First-principles data

With rev-vdW-DF2, we obtain for the band of the bend of CH bonded to two C and Mo (the lower in wavenumber of 2 such; one mode per cell) at the reacting site after the step RuCp2 → Ru(C5H5)* + C5H5* on clean (110) surface of molybdenum (1.1 nm² cell) (remark: such values missed their lab check in r2SCAN+rVV10; the product may have lower forms) a harmonic frequency of 646 cm⁻¹.
With r2SCAN+rVV10, we obtain for a lone Pt adatom on stepped Zr(0001) at the B step (triangular microfacet) (remark: this method missed its lab check on barriers; the slab's magnetism may be an artefact) an E$_a$ for hopping on the upper terrace of 0.278 eV, a diffusion barrier for hopping along the lower step edge of 0.168 eV, a downhill hopping barrier across the step, from the upper edge of 1.491 eV, an E$_{ES}$ (hopping), descent saddle relative to terrace saddle of 1.144 eV, an exchange barrier for interlayer transport down the step, measured from the upper-edge site of 0.455 eV and an ES barrier for descent by exchange, E$_{saddle}$(step) − E$_{saddle}$(terrace) of 0.109 eV.
Calculations on H at an interstitial site near the interface between HfO$_2$/SiO$_2$ and strained Si$_{0.75}$Ge$_{0.25}$(001) (in-plane lattice parameter of Si) (1.4 Å into the amorphous SiO2 from interface 1, the upper (001) face of Si0.75Ge0.25 against SiO2, bonded to 2 Si at charge +1, bonded to 1 Si at charge -1) with r2SCAN (remark: one site in one model; its rebonding leaves an atom further out short of a bond; its depth differs with its charge; the same calculation in HSE06 missed its lab check) yield an effective correlation energy U_eff at charge state 0 of 0.44 eV.
With r2SCAN+rVV10, we obtain for the etch step (*C)SiF3 + HF(g) → *CH + SiF4(g) (HF breaking the last Si-C back bond; once the site has reacted with 2 HF) on hydrogen-terminated 4H-SiC(0001) with one Si-H bond per top-layer Si atom (0.98 nm² cell) (remark: this method missed its lab check on barriers; a higher saddle may lie on the way; on the hexagonally stacked one of this polytype's two terraces; other bonds change too; the saddle covers only a later part of the step) a forward barrier from the adsorbed state of 1.41 eV and a barrier height relative to the separated reactants of 1.18 eV.
Calculations on the band of the O-H stretch of OH bonded to Hf and Si (one mode per cell) at the reacting site after the step O-HfBr3* + H2O → O-HfBr2(OH)* + HBr (earlier: HfBr4 binds at O-H and loses Br as HBr) on α-cristobalite SiO2(101) with 4.9 single silanols per nm² (1.6 nm² cell) with PBEsol (remark: such values missed their lab check in r2SCAN+rVV10; the product may have lower forms) yield a harmonic frequency of 3592 cm⁻¹.
Calculations on N on O's site next to Sc on Hf's site in HfZrO4 in Pc (polar orthorhombic phase, Hf and Zr in alternate (001) planes, charge 0, on the O site with 2 Hf at 2.04 to 2.13 Å and 1 Zr at 2.17 Å, atom: Sc with 6 O at 2.02 to 2.26 Å and 1 N at 2.21 Å, part of the defect) with r2SCAN ΔSCF (remark: such values missed their lab check, which had only other elements) yield a Sc 2p BE shift referenced to the scandium-on-hafnium defect with charge -1 of -0.41 eV, an initial-state Sc 2p binding-energy shift with respect to the Sc_Hf defect with charge -1 of -0.34 eV and a final-state relaxation contribution to the Sc 2p BE shift (reference: Sc on the Hf sublattice at charge -1) of -0.07 eV.
With HSE06 on r2SCAN geometries, we obtain for an O atom (bonded to 3 In and 1 Ga; 3.70 Å from the defect) at interstitial H (charge +1; as a hydroxyl; nearest metals Ga at 2.5 Å, In at 2.5 Å, Ga at 2.7 Å, In at 2.7 Å and Ga at 3.0 Å) in amorphous In-Ga oxide (In:Ga = 3:1) (remark: such values missed their lab check; a learned potential made the glass; includes a lasting rearrangement of the glass) a ¹⁷O NMR quadrupolar coupling parameter C_Q of 3.07 MHz.
Calculations on the aqueous reaction of water with the SiGe model cluster Si(GeH$_3$)(OH)$_2$-GeH$_3$ that breaks the Si–Ge bond (no further explicit waters, etchant at 1 mol/L, direct path with no adduct) with r2SCAN-D4/SMD//B3LYP-D4 (remark: this method missed its lab check; the change with temperature is unreliable; ωB97M-V's barriers for Ge and SiGe are far above those from measured etch rates) yield a log₁₀(k$_{TST}$/s⁻¹) per bond (pure H₂O, 80 °C) of -6.1 and a log₁₀(k$_{TST}$/s⁻¹) per bond (pure H₂O, 160 °C) of -3.4.
With r2SCAN, we obtain for an O atom (bonded to 2 In and 2 Zn; 3.32 Å from the defect) at an O vacancy (charge +2; the missing O was bonded to 4 In; nearest metals In at 1.7 Å, In at 2.5 Å, In at 2.7 Å, In at 2.7 Å and Zn at 3.5 Å) in a-In-Zn-O (cation ratio In:Zn = 1:1) (remark: not checked against measurements; a learned potential made the glass; the structure isn't a minimum in HSE06; without the cell's charged background, about 0.2 eV higher per unit of positive charge; with the core hole its sign may differ) an initial-state O 1s core-level binding energy shift relative to the O average in the defect-free film of 0.40 eV and an initial-state O 1s core-level binding energy shift relative to the same atom in the defect-free structure of 0.11 eV.
With LAK on r2SCAN geometries, we obtain for Sn-substituted InGaZnO$_4$ (R3m, 25% of the Zn sublattice, 3.1×10²¹ cm⁻³) (crystal with Ga and Zn in separate layers, periodic array of neutral dopants, at the undoped r2SCAN lattice, site symmetry m, no spin-orbit coupling) (remark: not checked against measurements; the host is distorted throughout the cell; another form is close in energy, and other methods may prefer it; the conduction band edge is ill-defined) a ΔE of the lowest split CBM level (doped minus undoped) of -0.874 eV, a spectral weight of the lowest CBM-derived level of 71 %, a dopant-induced shift of the second-lowest CBM sublevel of 1.522 eV and a CB-edge spectral weight in the 2nd-lowest split level of 26 %.
Calculations on diffusion of interstitial Au in tetragonal N$_5$Ta$_4$ in I4/m, tetragonal with r2SCAN yield a QTAIM (Bader) net atomic charge of Au at the saddle point of -0.59 e, a m_Au at the TS of 0 Bohr magnetons, a relaxation volume ΔV$_{rel}$ at the transition state of 24.1 Å3, a minimum Au-N distance at the transition state of 2.32 Å and a minimum Au-Ta distance at the transition state of 2.50 Å.
Calculations on Rh incorporated on the Si sublattice (RhSi) in beta-N$_4$Si$_3$ in P6$_3$/m, hexagonal (charge -1, spin 1, about C1 symmetry, nucleus: N with 2 Si at 1.65 to 1.66 Å and 1 Rh at 2.05 Å, 2.05 Å from the atom with the most spin) with HSE06 yield a nitrogen-14 hyperfine interaction tensor eigenvalue closest to zero of 10.5 MHz, a principal component of A(¹⁴N) with the second-largest magnitude of 12.5 MHz, an A(¹⁴N) principal value (largest in magnitude) of 21.6 MHz and a core spin-polarisation contribution to the ¹⁴N Fermi contact term of -3.70 MHz.
With HSE06 at r2SCAN's lattice, we obtain for B on Mg's site next to Sc on Mg's site in MgO in Fm-3m (charge -1, Cs symmetry) a B–O bond length at the defect of 1.370 Å.
With r2SCAN ΔSCF on r2SCAN+rVV10 geometries, we obtain for a Ti atom (in Cl3Ti; bonded to 3 Cl, and to 2 O of the surface) of the adsorbed product of the step O-H* + TiCl4 → O-TiCl3* + HCl on (111) facet of Y$_2$O$_3$ in the bixbyite structure, hydroxylated to 3.1 bridging OH per nm² (coverage 0.52 per nm²) (remark: its lab check passed, but had no case like this; its calibration, in a metal, may not carry over; the product may have lower forms; less sure, as electrons probably drifted into a level that the hole pulls down; less sure for a transition metal in a compound) a Ti 2p3/2 core-level binding energy (CLBE, from the surface's pre-adsorption vacuum level, aligned to one measured peak) of 460.82 eV.
Calculations on a Ga atom (bonded to 4 O; 2.63 Å from the defect) at interstitial H (charge -1; as H on metal; nearest metals Ga at 1.7 Å, Zn at 1.9 Å, Ga at 2.5 Å, Ga at 2.6 Å and Ga at 3.2 Å) in amorphous In-Ga-Zn oxide (In:Ga:Zn = 1:4:1) with r2SCAN (remark: not checked against measurements; a learned potential made the glass; usually not the lowest form at this charge; without the cell's charged background, about 0.2 eV higher per unit of positive charge; with the core hole its sign may differ) yield an initial-state Ga 1s core-level binding energy shift relative to the Ga average in the defect-free film of -0.47 eV and an initial-state Ga 1s core-level binding energy shift relative to the same atom in the defect-free structure of -0.16 eV.
Calculations on an O atom (bonded to 4 In; 2.66 Å from the defect) at an O vacancy holding one H (charge -1; as H on metal; the missing O was bonded to 3 In; nearest metals In at 1.7 Å, In at 1.9 Å, In at 2.2 Å, In at 3.3 Å and In at 3.7 Å) in amorphous In2O3 with HSE06 on r2SCAN geometries (remark: such values missed their lab check; a learned potential made the glass; the structure isn't a minimum in HSE06; it may ionize in a larger cell; metals trap two of the electrons, and in HSE06 such forms are almost never as stable as charge +1) yield a ¹⁷O NMR quadrupolar coupling parameter C_Q of 1.78 MHz.
With transition-state theory on r2SCAN+rVV10, we obtain for the reaction Si-O + H2 → Si-H + H-O of one molecule with one Si-O bond in vitreous Hf$_2$Si$_2$O$_5$N$_2$ (at one 1.61 Å bond picked for a low transition state, with the attacked Si bonded to 3 O and 1 N, and the leaving O to 1 Si and 1 Hf at an angle of 97° to the bond) (remark: not checked against measurements; a learned potential made the glass; other bonds change too; the search is unsure in glasses with a metal; the attacked bond doesn't fully break; a higher saddle may lie on the way; no tunnelling or back reaction) a log₁₀ k$_{eff}$ (effective rate per bond in s⁻¹, equilibrium with 1 bar gas, 400 °C) of -3.2 and a log₁₀ k$_{eff}$ (effective rate per bond in s⁻¹, equilibrium with 1 bar gas, 900 °C) of 1.1.
Calculations on Pt on Ti's site in rutile TiO2 in P42/mnm (charge +1, spin 1/2, about C1 symmetry) with r2SCAN on HSE06 geometries yield a sum of O atomic spin populations of 0.74 electrons, a sum of Pt atomic spin populations of 0.31 electrons and a sum of Ti atomic spin populations of -0.05 electrons.
Calculations on diffusion of the interstitial N in bulk IrAl with RPBE (remark: the same calculation in r2SCAN missed its lab check) yield an energy barrier for migration of 0.44 eV.
With optB88-vdW//rev-vdW-DF2, we obtain for AlHCl$_2$ adspecies on the Al termination of Ni$_2$Al$_3$(10$\bar{1}$1) (remark: the same calculation in rev-vdW-DF2 missed its lab check on binding energies) a harmonic free energy of adsorption at 10 Pa and 200 °C of -1.17 eV, a harmonic free energy of adsorption at 10 Pa and 300 °C of -0.91 eV and a harmonic free energy of adsorption at 10 Pa and 400 °C of -0.66 eV.
With r2SCAN+rVV10, we obtain for a surface Hf atom (bonded to 6 O, and to O of the adsorbate; 1.8 Å below the adsorbate-free surface's top heavy atom; one of 2 alike) beside reacted 2,2,6,6-tetramethyl-3,5-heptanedione (enol) (split into C11H19O2 (on Hf) and H (on O)) on hydroxylated monoclinic HfO2(-111), with 2.3 terminal OH and 2.3 bridging OH per nm² (coverage 0.57 per nm²) (remark: other products may be lower) a shortest Hf–O bond length of 2.07 Å, a longest Hf-O bond distance of 2.29 Å and a distance from surface Hf to the bonded O atom of the adsorbate of 2.25 Å.
With r2SCAN+rVV10 on rescaled rev-vdW-DF2 geometries, we obtain for inward diffusion of H at the Si-terminated C49-TiSi2(021) surface (axes a < c < b, the most weakly bound atom of an adsorbed layer of 9.8 H atoms/nm² (8 per cell), with the others left on the surface, from its most stable site up to 2.37 Å deep to that 2.37 to 4.73 Å deep) (remark: not checked against measurements; the real surface would probably be partly covered by its own adatoms; metastable, as a structure with another adatom moved lies lower; a lower minimum on the outer side makes the barrier from there higher; the saddle leads to a state with another adatom moved; not the effective barrier, as the route passes a lower minimum that would trap the atom) a saddle-point energy relative to the initial site, ZPE not included of 0.17 eV.
Calculations on Al(CH$_3$)$_3$ adsorbed on a (111) rhodium surface already carrying 1.9 acetylacetonate groups per square nanometer (1.57 nm² cell, acac: acetylacetonate) with r2SCAN+rVV10//rev-vdW-DF2 (remark: the same calculation in rev-vdW-DF2 missed its lab check on clean surfaces; an adsorbed state may be short-lived; the slab's lower magnetic state isn't used; the clean surface's cell may differ in width) yield a shift in adsorption energy vs. the clean surface (positive if weaker) of 0.36 eV.
Calculations on an N atom (in C4H13N2Si; bonded to 2 C and Si, and to Ge of the surface) of the adsorbed product of the step SiH(NMe2)3 → SiH(NMe2)2* + NMe2* on clean Ge(100)-p(2×2) surface with asymmetric dimers (coverage 0.78 per nm²) with PBEsol ΔSCF on r2SCAN+rVV10 geometries (remark: its lab check passed, but had no case like this; the product may have lower forms) yield a N 1s core-level binding energy (CLBE, from the surface's pre-adsorption vacuum level, aligned to one measured peak) of 404.45 eV.
With LDA, we obtain for polar orthorhombic (Pca21) HfO2 with Ca on 6.25% of the cation sites and Ta on 12.5% of the cation sites (stress-free, one quasi-random Hf26Ta4Ca2O64 cell, lowest unconstrained path found for polarization reversal in 32 formula units) (remark: not checked against measurements) a polarization switching barrier of 45.9 meV per formula unit.
Calculations on a Ga atom (bonded to 5 O; 3.83 Å from the defect) at an O vacancy (charge 0; the missing O was bonded to 3 Ga; nearest metals Ga at 1.4 Å, Ga at 1.8 Å, Ga at 2.2 Å, Ga at 2.8 Å and Ga at 3.0 Å) in amorphous-phase Ga$_2$O$_3$ with r2SCAN (remark: such values missed their lab check; a learned potential made the glass; the sign means little, as η is near 1) yield a ⁷¹Ga QCC (C_Q) of 22.4 MHz and an electric-field-gradient (EFG) asymmetry η of 0.97.
With HSE06 ΔSCF on r2SCAN+rVV10 geometries, we obtain for a C atom (in C6H15O3Ti; bonded to H, O and 2 C; one of 2 alike) of the adsorbed product of the step O-Ti(OiPr)3* + H2O → O-Ti(OH)(OiPr)2* + iPrOH (earlier: Ti(OiPr)4 binds at O-H and loses OiPr as iPrOH) on am-Ta$_2$O$_5$ with a surface OH concentration of 4.7 per nm² (coverage 0.79 per nm²) (remark: its lab check passed, but had no case like this; one small patch, and a learned potential made the glass; the surface is metastable, as it has a lower form; the product may have lower forms) a C 1s core-level binding energy (CLBE, from the surface's pre-adsorption vacuum level, aligned to one measured peak) of 290.88 eV.
With r2SCAN, we obtain for a Zn atom (neighbours O at 1.92, 1.93, 2.02 and 2.03 Å; nearest metal Zn at 2.74 Å; 2.27 Å from the defect) at interstitial H (charge +1; as a hydroxyl; nearest metals Zn at 2.3 Å, In at 2.4 Å, In at 2.6 Å, In at 2.7 Å and In at 3.5 Å) in amorphous phase of In-Ga-Zn-O with 3:2:1 cation stoichiometry (remark: not checked against measurements; a learned potential made the glass; without the cell's charged background, about 0.2 eV higher per unit of positive charge; with the core hole its sign may differ) an initial-state Zn 1s core-level binding energy shift relative to the Zn average in the defect-free film of 0.19 eV and an initial-state Zn 1s core-level binding energy shift relative to the same atom in the defect-free structure of 0.51 eV.
With r2SCAN, we obtain for an O atom (bonded to 2 In and 2 Zn; 2.91 Å from the defect) at an O vacancy with one H 4.4 Å away (charge -1; as H on metal; the missing O was bonded to 3 In; the metals nearest to the vacant site are In at 1.5 Å, In at 2.2 Å, Ga at 2.5 Å, In at 2.7 Å and In at 3.5 Å) in amorphous phase of In-Ga-Zn-O with 3:1:2 cation stoichiometry (remark: not checked against measurements; a learned potential made the glass; it may ionize in a larger cell; metals trap two of the electrons, and in HSE06 such forms are almost never as stable as charge +1; includes a lasting rearrangement of the glass; without the cell's charged background, about 0.2 eV higher per unit of positive charge; with the core hole its sign may differ) an initial-state O 1s core-level binding energy shift relative to the O average in the defect-free film of 0.06 eV and an initial-state O 1s core-level binding energy shift relative to the same atom in the defect-free structure of -0.01 eV.
Calculations on a Zn atom (neighbours O at 1.93, 1.96 and 2.07 Å; nearest metal Zn at 3.00 Å; 1.74 Å from the defect) at an O vacancy with one H 2.9 Å away (charge 0; as H on metal; the missing O was bonded to 1 Ga and 3 Zn; the metals nearest to the vacant site are Zn at 1.7 Å, Zn at 1.9 Å, Ga at 3.4 Å, Zn at 3.4 Å and Ga at 3.6 Å) in a-Ga-Zn-O (cation ratio Ga:Zn = 1:2) with HSE06 on r2SCAN geometries (remark: not checked against measurements; a learned potential made the glass; the isotropic part lacks core polarization; this form is never the stable one in HSE06) yield a ⁶⁷Zn Fermi contact coupling constant of 300 MHz, a ⁶⁷Zn hyperfine coupling A$_{xx}$ (smallest-magnitude principal value) of 290 MHz, a principal ⁶⁷Zn hyperfine coupling constant of intermediate magnitude of 293 MHz and a ⁶⁷Zn hyperfine principal value (largest in magnitude) of 316 MHz.
Calculations on the reaction O-Al(iBu)2* + H2O → O-Al(iBu)(OH)* + isobutane (co-reactant's ligand exchange; following O-H* + Al(iBu)3 → O-Al(iBu)2* + isobutane; the grafted Al is bonded to one O and one OH of the surface) on hydroxylated α-Al2O3(0001), with 15.3 bridging OH per nm² (1.37 nm² cell) with transition-state theory on r2SCAN+rVV10 (remark: this method missed its lab check on barriers) yield a log10 of the pseudo-first-order rate constant (s⁻¹) for reaction of a free site with the gas at 1 Torr and 100 °C of 1.3, a log10 of the pseudo-first-order rate constant (s⁻¹) for reaction of a free site with the gas at 1 Torr and 200 °C of 1.5, a log10 of the pseudo-first-order rate constant (s⁻¹) for reaction of a free site with the gas at 1 Torr and 300 °C of 1.6, a log10 of the pseudo-first-order rate constant (s⁻¹) for reaction of a free site with the gas at 1 Torr and 400 °C of 1.6, a log10(k/s⁻¹) from the adsorbed state at 100 °C of 2.5 and a log10(k/s⁻¹) from the adsorbed state at 200 °C of 4.5.
Calculations on the reaction H2* → 2 H* on Al/Rh-terminated RhAl(110) precovered with 6.9 Cl per nm² (1.01 nm² cell) with harmonic transition-state theory on r2SCAN+rVV10//rev-vdW-DF2 (remark: the same calculation in rev-vdW-DF2 missed its lab check on clean surfaces' barriers; any barrier to entering the layer is left out) yield a log10(reaction probability per collision from the gas) at 300 °C, site blocking by the layer ignored of 0.0.